Computed values

r2SCAN+rVV10 predicts that rhodium on the titanium site in anatase (TiO₂) (1 in 10) has a total spin magnetic moment of the cell of 1 μB.